Calculated properties

DFT (PBEsol) gives AlB₃Sb₂As₂ (Cmm2) an average distance between As and its 4 nearest neighbours of 2.218 Å. r2SCAN+D3(BJ) predicts that the (10-10) surface of Ga3PAs2 (P63mc) (6.8 Å film) (remark: doubtful: it includes the strain energy of another functional's geometry) has a surface formation energy of 0.79 J/m². AM05 gives Bi₄Se₃SI₄ (Pm) (remark: doubtful: it relaxed to a cell whose proportions differ from the given one's by over 8%) a hole effective mass (harmonic mean over directions) of 1.211 m_0 and an energy of mixing ΔE_mix (reference states: BiSI and BiSeI, both in space group Pnma) of 1.064 meV atom⁻¹. HSE06@PBE predicts that ordered LiTa₀.₅Nb₀.₅O₃(010) (Amm2) (13.1 Å film) has an E_vac − E_CBM of 3.48 eV. DFT (PBE) gives Sc₅YN₆(100) (C2/m) (6.9 Å film) an ionization potential (IP) of 3.70 eV. DFT (PBEsol) predicts that In3Ga2PAs4 (Cm) has a unit-cell edge length a of 7.202 Å, a b of 4.158 Å and a length of lattice vector c of 17.17 Å. DFT (PBEsol) predicts that Sb substituting for Si (next to 6 Ni and 3 Pd) in PdNiSi (P31m) (1 in 9) has an electronic density of states near the Fermi level (within about 0.4 eV) of 0.234 states/eV per atom. DFT (PBEsol) predicts that a (110) film of IrRuSi₂ (about 15 Å thick, with Co for the outermost Ru) has a computed band-gap energy of 0.00 eV. DFT (PBE) gives ordered In₀.₅Ga₀.₅Sb(112̄0) (P3m1) (6.8 Å film) a mean nearest-neighbor separation of 2.727 Å, a distance between the top and bottom atomic planes of the slab of 5.174 Å and a closest atom–atom distance of 2.658 Å. DFT (PBEsol) gives the neutral Y_Sc defect (site 1 of 2) in Sc₃Y₂N₅ (C2/m) (30-atom cell) a mean outward relaxation of the nearest neighbours around the defect of 0.066 Å and a maximum host-atom displacement Δr_max of 0.077 Å. r2SCAN+D3(BJ) predicts that the Bi_Sn defect in SnZrTe₄ (P3̄m1) (1 in 4) has a unit-cell edge length a of 4.059 Å, a length of lattice vector c of 13.59 Å, a doped-site bond distance d_avg, averaged over the 6 nearest neighbours of 3.049 Å and a change in average atomic volume of 1.282 %. r2SCAN meta-GGA gives the As_Si defect (site 1 of 3) in ordered NiGe₀.₂₅Si₀.₇₅ (Pm) (1 in 12) (remark: doubtful: it includes the strain energy of another functional's geometry) an energy of substitution of 0.57 eV. DFT (PBEsol) gives Al₂B₃P₅(010) (Cm) (5.1 Å film) an E_vac − E_CBM of 4.95 eV. DFT (PBE) gives ordered GaP₀.₆As₀.₄(112̄0) (R3m) (5.9 Å film) an E_vac − E_CBM of 4.80 eV. PW91 gives ordered Hf₀.₅Ti₀.₅O₂(110) (I4₁md) (7.1 Å film) (remark: doubtful: it includes the strain energy of another functional's geometry) a surface formation energy of 1.06 J/m². r2SCAN meta-GGA gives Pt₃PdS₄ (Fmmm) an electron band mass of 0.80 m_0. DFT (PBE) gives a neutral F interstitial in MgF2 (Imma) (24-atom cell, F-rich) a ΔE_f of 0.22 eV. r2SCAN+D3(BJ)-ATM gives Cl substituting for S (site 2 of 3) in WNbS3Te (P3m1) (1 in 12) (remark: doubtful) an electronic density of states near the Fermi level (within about 0.4 eV) of 0.583 states/eV per atom. DFT (PBE) predicts that the neutral Co_Ni defect in Ni₃CoSi₈ (Pm3̄m) (24-atom cell, from the pure elements) has a ΔE_f of -0.59 eV. PBE+D3(BJ) predicts that SnF₄ (I4/mmm) has a computed band-gap energy of 3.10 eV. DFT (PBEsol) gives SnSiO4 (I-4) a volume per atom of 17.9 Å^3/atom. SevenNet-0 (machine-learned potential) gives ordered Sn₀.₂₅Ge₀.₂₅Si₀.₅O₂ (P1) a volume per atom of 17.7 Å^3/atom. DFT (PBE) predicts that ordered In₀.₅Ga₀.₅Bi(112̄0) (P3m1) (6.9 Å film) (remark: doubtful: it includes the strain energy of another functional's geometry) has a surface formation energy of 0.23 J/m². DFT (PBEsol) gives Li₄NbTi₃ (Im3̄m) an electronic density of states near the Fermi level (within about 0.4 eV) of 0.979 states/eV per atom, a spin polarization around the Fermi energy of -2.94 %, a polycrystalline shear modulus in the Voigt-Reuss-Hill approximation of 22.20 GPa, an E_VRH of 59.98 GPa, an ω_max(Γ) of the simulation cell of 459.7 1/cm and a max. atomic spin moment m_s of 0.154 μ_B.